monoclinic ordered AgAl0.25Ga0.75SeTe [C2] by r2SCAN meta-GGA (remark: doubtful: it includes the strain energy of another functional's geometry) → E_mix (ref. AgAlSeTe and AgGaSeTe, both I212121) 0.582 meV/atom